Simulation summary

With PET-OMat-S (machine-learned potential), we obtain for Y3Zn2Ga (P-3m1) a cell volume per atom of 22.9 Å³/atom.
Calculations on TiWSi2 (Pmn21) with SevenNet-0 (machine-learned potential) yield a cell volume per atom of 14.4 Å³/atom.
Calculations on NiPt3Co4 (C222) with HSE (remark: doubtful: the cell isn't fully relaxed) yield a magnetic moment of 1.29 μB/atom.
With HSE, we obtain for CaCoSn (P4/nmm) a cell volume per atom of 24.1 Å³/atom.
With HSE, we obtain for Ga3BN3P (P3m1) a calculated lowest direct band-gap energy E_dir of 1.369 eV.
Calculations on ZnIn3SbTe4 (P1) with PET-OMat-S+D3(BJ) (machine-learned potential) (remark: without LO-TO splitting) yield a highest-frequency Γ mode without LO–TO splitting of 188 cm^-1.
Calculations on NaSc2BiO6 (R3) (external pressure of 8 GPa) with revPBE0+SOC yield a lowest ω_opt(Γ) (< 0 if imaginary) of 158.8 cm^-1.
With r²SCAN, we obtain for GaAl2NP2 (P3m1) (ε_biax = +0.5% in the (0001) plane) a cell volume per atom of 17.0 Å³/atom.
With TM, we obtain for MoB3 (R-3m) a N(E) within ~0.2 eV of EF of 0.118 states/eV per atom.
With GGA-PBEsol, we obtain for ReNi8 (I4/mmm) a c33 of 346.5 GPa, a c44 of 152.6 GPa, a Poisson's ratio (Hill) of 0.310, a longitudinal wave velocity of the polycrystalline aggregate of 5.957 km/s, a transverse sound velocity vt of the polycrystalline aggregate of 3.124 km/s and a ΘD (elastic) of 470.9 K.
With r²SCAN, we obtain for Ba2AgAuSb2 (Pc) (+0.5% uniaxial strain along [100]) a cell parameter a of 6.793 Å, a lattice constant b of 6.750 Å, a cell length c of 8.978 Å, a calculated density of 7.171 g cm⁻³, a nearest-neighbor distance averaged over all atoms of 3.052 Å and a smallest first-neighbour distance of antimony of 2.757 Å.
Calculations on Ti3ReNi2 (P4/mmm) with GGA-PBEsol yield a N(E) within ~0.2 eV of EF of 1.052 states/eV per atom, a modulus of rigidity (Hill average) of 63.17 GPa, a Hill-averaged Young's modulus of 170.7 GPa, a c11 of 304.7 GPa, a c12 of 136.1 GPa and a c13 of 152.5 GPa.